First-principles data

compound, functional, remark, thermochemical threshold at 0 K [eV]
"dissociative electron ionisation of an isolated FeOBr molecule into FeO⁺, atomic bromine and 2 outgoing electrons", B2GP-PLYP-D3(BJ)//ωB97X-D3(BJ), not checked against measurements, 12.00